Q: What does r2SCAN+rVV10 give for K$_4$Ac$_3$PaSe$_8$ (space group R$\bar{3}$m, No. 166)?
A: The electron occupation of the 3p subshell per potassium atom is 6.0, the occupied K 3p band center relative to the Fermi level is -15.45 eV, the electron occupation of the 6d subshell per actinium atom is 1.8, the electron occupation of the 5f subshell per actinium atom is 0.4, the occupied Ac 5f band center relative to the Fermi level is -3.53 eV and the electron occupation of the 6d subshell per protactinium atom is 2.1.

Q: What does r2SCAN shifted to the HSE06 gap give for KCuF$_5$ (space group Imma, No. 74)?
A: The computed absorption edge offset above E$_g$ is 0.00 eV, the lowest photon energy with direct absorption coefficient α$_{dir}$ ≥ 10 μm⁻¹ is 2.37 eV, the direct contribution to the absorption coefficient at 589 nm is 0.00 per μm and the ideal solar cell efficiency η (thickness L = 0.5 μm, direct absorption) is 15.1 %.